DFT results

| compound | symmetry | system | method | result | measured |
|---|---|---|---|---|---|
| RhRuZnZr | F-43m | - | DFT-HSE06 | lowest optical phonon at the zone centre (negative if imaginary) 180.1 cm⁻¹ | - |
| K2NiF4-type Ca2SiO4 | I4/mmm | +1% biaxial strain in the (100) plane | HSE06+BSE | refractive index at 589 nm with excitons 1.965 | unstrained Ca2SiO4 (larnite): refractive index = 1.715 (at 589 nm, single tabulated value) |
| BiCu2LaO2Se2 | P4mm | - | DFT-r2SCAN | volume 18 Å³ per atom | - |
| Mg2Hf3Cu | P4/mmm | - | MACE-MPA-0 (machine-learned potential) | shear modulus (Hill average) 35.52 GPa; Young's modulus (Hill average) 92.10 GPa; elastic constant C11 124.3 GPa; elastic constant C12 43.12 GPa; elastic constant C13 65.33 GPa; elastic constant C33 85.62 GPa | - |
| GaHgIrRh | F-43m | - | optB86b-vdW | volume 16 Å³ per atom | - |
| Ti3Mn2Fe | P4/mmm | +3% biaxial strain in the (001) plane, other dimensions held | PBEsol+SOC | density of states within about 0.2 eV of the Fermi level 0.824 states/eV per atom; largest spin moment on one atom 0.917 μB; largest orbital moment on one atom, in size 0.012 μB | - |
| ZrIrSb | F-43m | - | PBEsol on HSE06 bands with spin–orbit coupling | electron mobility at 300 K (mean over directions) 89.52 cm²/(V s); hole mobility at 300 K (mean over directions) 180.9 cm²/(V s) | - |
| Ru4TaTi3 | Pmmm | - | DFT-r2SCAN | electron-phonon coupling constant λ 0.247; electrons' mean free path at 300 K 20.02 nm | - |
| CuLaMg | P4/nmm | - | MS0 | volume 23 Å³ per atom | - |
| N2O8SnSr | C2/m | - | r2SCAN+D3(BJ)-ATM | computed band gap 3.5 eV | - |
| AsCa2Ir3 | R-3m | - | TM | volume 17 Å³ per atom | - |
| Al3InO8Zn2 | R-3m | - | DFT-r2SCAN | formation energy -2.6 eV per atom | - |